Mg₃La₃PdAu₂ [P6̄2m, no. 189], (101̄0) face, 6.7 Å thin film by MACE-MPA-0 (machine-learned potential) → γ_surf 0.81 J/m^2
Ba₃MnSb₂O₆ [P3̄m1, no. 164], (101̄0) face, 10.0 Å thin film by DFT-PBEsol → γ_surf 0.66 J/m^2